Calculations on C$_{22}$H$_{12}$N$_4$ in P$\bar{1}$ with r2SCAN+rVV10 yield an electron effective mass for density of states calculations of 5.8 mₑ, a conduction-band effective DOS at 300 K of 3.5e+20 cm^-3, an energy separation to the next conduction band of 2.80 eV, a hole effective mass m$_h$* of 25 mₑ, a valence-band density-of-states effective mass of 11 mₑ and a valence band effective density of states N$_v$ at 300 K of 9e+20 cm^-3.
Calculations on U$_4$Tc$_7$Si$_6$ in Im$\bar{3}$m with r²SCAN yield a Si 3p electron count per atom (filled states) of 2.5 and an occupied Si 3p band centre relative to E$_F$ of -3.23 eV.
Calculations on Na$_3$CuTi$_2$S$_6$ in C2/m with r²SCAN yield a conduction-band effective mass of 2.10 mₑ.
With r2SCAN+rVV10, we obtain for K$_3$Os(SO$_2$)(CN)$_4$·H$_2$O in P$\bar{1}$ a cohesive energy with SOC of 5.02 eV/atom.
Calculations on NbCu$_2$Zn$_3$ in P4/mmm with r²SCAN yield a distance between the nearest copper and zinc atoms of 2.52 Å and a distance between the nearest niobium and zinc atoms of 2.81 Å.
With r2SCAN+rVV10, we obtain for SrGeSe$_3$ in P2$_1$/c a Ge 4s electron count per atom (filled states) of 1.3, a Ge 4s-band center vs. VBM (occupied states) of -9.45 eV, a Ge 4p electron count per atom (filled states) of 2.2, a Se 4p electron count per atom (filled states) of 4.7 and a Se 4p-band center vs. VBM (occupied states) of -2.24 eV.
With r²SCAN, we obtain for Co2Rh9Ir in P4/mmm a Drude plasma energy ħΩ_p of 4.58 eV, an rms Fermi velocity ⟨v_F²⟩^(1/2) of 3.43 ×10⁵ m/s, a ρ·λ of 8.84 ×10⁻¹⁶ Ω m², a ħω_p,min of 3.18 eV, a largest principal value of ω$_p$ of 5.15 eV and a product of bulk resistivity and mean free path (ρ$_{0λ}$) along the optimal axis of 7.21 ×10⁻¹⁶ Ω m².
With r²SCAN, we obtain for Sc$_2$GaBi in Cmcm a shortest Ga–Ga distance of 2.62 Å and a distance between the nearest scandium and bismuth atoms of 2.92 Å.